Computed values

According to strained cells' stresses (r2SCAN), trigonal BiPdSbO6 (P312, #149) has a P-wave modulus (AMSET input) of 236 GPa. According to strained cells' stresses (r2SCAN+rVV10), monoclinic BiGaS3 (P21/m, #11) has a P-wave modulus (AMSET input) of 41 GPa. According to strained cells' stresses (r2SCAN+rVV10), AlSb has a P-wave modulus (AMSET input) of 100 GPa. At the strained cells' stresses (r2SCAN+rVV10) level, ZrGe2O6 (P-31m) shows a P-wave modulus (AMSET input) of 410 GPa. At the strained cells' stresses (r2SCAN) level, trigonal Li2CdO2 (P-3m1, #164) shows a P-wave modulus (AMSET input) of 185 GPa. According to strained cells' stresses (r2SCAN+rVV10), rhombohedral Sr2SbBr (R-3m, #166) has a P-wave modulus (AMSET input) of 48 GPa. According to strained cells' stresses (r2SCAN+rVV10), tetragonal RbInTe2 (I4/mcm, #140) (temperature: 900, carriers: electrons, doping: 19) has a P-wave modulus (AMSET input) of 38 GPa. According to strained cells' stresses (r2SCAN+U), tetragonal Cu2CdO4 (I41/a, #88) has a P-wave modulus (AMSET input) of 223 GPa. At the strained cells' stresses (r2SCAN) level, spinel CdAl2S4 shows a P-wave modulus (AMSET input) of 137 GPa. According to strained cells' stresses (r2SCAN+rVV10), Sc4C3 (I-43d) (temperature: 300, bands: hse06, carriers: electrons, doping: 19) has a P-wave modulus (AMSET input) of 221 GPa. At the strained cells' stresses (r2SCAN+rVV10) level, tetragonal In2TeSe4 (I4/m, #87) shows a P-wave modulus (AMSET input) of 51 GPa. According to strained cells' stresses (r2SCAN+rVV10), orthorhombic ordered Sn0.5Ge0.5Se (Pmc21, #26) has a P-wave modulus (AMSET input) of 58 GPa. At the strained cells' stresses (r2SCAN+rVV10) level, ZnAs2 (P21/c) shows a P-wave modulus (AMSET input) of 109 GPa. At the strained cells' stresses (r2SCAN) level, Ag2Ga2TeSe3 (C2) shows a P-wave modulus (AMSET input) of 77 GPa. At the strained cells' stresses (r2SCAN) level, Ga2SbP (I-42d) shows a P-wave modulus (AMSET input) of 128 GPa. At the strained cells' stresses (r2SCAN+rVV10) level, rhombohedral ZnPdF6 (R-3, #148) shows a P-wave modulus (AMSET input) of 94 GPa. At the strained cells' stresses (r2SCAN+rVV10) level, trigonal ZrSnSe4 (P-3m1, #164) (temperature: 600, bands: hse06, carriers: electrons, doping: 19) shows a P-wave modulus (AMSET input) of 62 GPa. At the strained cells' stresses (r2SCAN+rVV10) level, monoclinic Ca2P2Se6 (P21/c, #14) shows a P-wave modulus (AMSET input) of 63 GPa. At the strained cells' stresses (r2SCAN) level, AgZnInTe3 (C222) (temperature: 900, bands: hse06, carriers: electrons, doping: 19) shows a P-wave modulus (AMSET input) of 67 GPa. According to strained cells' stresses (r2SCAN+rVV10), rhombohedral Pb3CdSe4 (R-3m, #166) (temperature: 600, bands: hse06, carriers: electrons, doping: 19) has a P-wave modulus (AMSET input) of 92 GPa. At the strained cells' stresses (r2SCAN) level, monoclinic Ag2CdGeTe4 (Pc, #7) (temperature: 600, bands: hse06, carriers: holes, doping: 19) shows a P-wave modulus (AMSET input) of 61 GPa. According to strained cells' stresses (r2SCAN+rVV10), monoclinic SbPO4 (P21/m, #11) has a P-wave modulus (AMSET input) of 79 GPa. According to r2SCAN, chalcopyrite CuBS2 (temperature: 600, carriers: holes, doping: 19) has a P-wave modulus (AMSET input) of 216 GPa. At the strained cells' stresses (r2SCAN) level, monoclinic ScVO2(TeO3)2 (P21/c, #14) shows a P-wave modulus (AMSET input) of 73 GPa. According to strained cells' stresses (r2SCAN), orthorhombic MgZn2S3 (Cmc21, #36) has a P-wave modulus (AMSET input) of 110 GPa. According to strained cells' stresses (r2SCAN), orthorhombic Y2BeO4 (Pnma, #62) has a P-wave modulus (AMSET input) of 204 GPa. According to strained cells' stresses (r2SCAN), orthorhombic Na2PtO2 (Immm, #71) has a P-wave modulus (AMSET input) of 120 GPa. According to strained cells' stresses (r2SCAN+rVV10), rhombohedral ZnInAsS (R3m, #160) has a P-wave modulus (AMSET input) of 103 GPa. According to strained cells' stresses (r2SCAN+rVV10), tetragonal Zn2SnO4 (P4122, #91) (temperature: 600, carriers: holes, doping: 19) has a P-wave modulus (AMSET input) of 255 GPa. According to strained cells' stresses (r2SCAN), GaAs has a P-wave modulus (AMSET input) of 136 GPa. According to strained cells' stresses (r2SCAN), monoclinic HfSnO4 (P2/c, #13) (temperature: 600, bands: hse06, carriers: electrons, doping: 19) has a P-wave modulus (AMSET input) of 316 GPa. According to strained cells' stresses (r2SCAN+U), monoclinic Ca2Ni3O8 (C2/m, #12) has a P-wave modulus (AMSET input) of 228 GPa.